Simulation summary

At the linear response in r2SCAN level, rhombohedral NiSi4P3 in R3m (spin-orbit: if heavy) shows a total EPC strength of 0.18. At the r2SCAN, for the best-conducting or the mean polarisation level, tetragonal Ta5Se2 in I4/mmm (remark: above a zero of ε1 at 1.11 eV that is too damped to count) shows a lowest plasmon energy for the electric field along the most conductive direction or averaged over directions of 22.21 eV.